1. tetragonal SrPdAuGe₂ in I4̄m2, no. 119: DFT-r2SCAN E_form -0.61 eV/atom
2. rhombohedral K₃La₃UTe₈ in R3̄m, no. 166: r2SCAN+rVV10 E_form -1.56 eV/atom
3. monoclinic Mg₂Ag₅Ga₂ in C2/c, no. 15: DFT-r2SCAN E_form -0.07 eV/atom
4. Cs6H5Br in C2/m: r2SCAN+rVV10 E_form -0.56 eV/atom
5. monoclinic ZnP₃O₉ in Cc, no. 9: DFT-r2SCAN E_form -2.01 eV/atom
6. monoclinic CrSbSe in P2₁/c, no. 14: DFT-r2SCAN E_form -0.41 eV/atom
7. monoclinic Ag₅Al₇ in Pm, no. 6: DFT-r2SCAN E_form 0.01 eV/atom
8. monoclinic Zr₆RuIr₅ in P2/m, no. 10: DFT-r2SCAN E_form -0.85 eV/atom
9. ScZr2Fe in Pnma: DFT-r2SCAN E_form 0.06 eV/atom
10. monoclinic La₆Ag₃Zn in P2₁/m, no. 11: DFT-r2SCAN E_form -0.20 eV/atom
11. trigonal Pb₂SnAs₂S₆ in P3̄, no. 147: r2SCAN+rVV10 E_form -0.38 eV/atom
12. Ag3GaBr2F6 in C2/m: DFT-r2SCAN E_form -1.54 eV/atom
13. rhombohedral Sc₄AgIn₂Ga in R3̄m, no. 166: DFT-r2SCAN E_form -0.48 eV/atom
14. monoclinic GeSi₂Se₆ in C2/c, no. 15: r2SCAN+rVV10 E_form -0.38 eV/atom
15. orthorhombic Ho₃Ru₄Si₁₂ in Cmce, no. 64: DFT-r2SCAN E_form -0.67 eV/atom
16. hexagonal URuSb in P6̄2m, no. 189: DFT-r2SCAN E_form -0.51 eV/atom